{"formula": "As2PS6", "sg": "P-31m", "xc": "r²SCAN+D3(BJ)", "remark": "doubtful: the cell and its end members may not have kept one structure", "mixing energy relative to AsS2 and PS2 in the P-3m1 structure [meV atom⁻¹]": -31.89}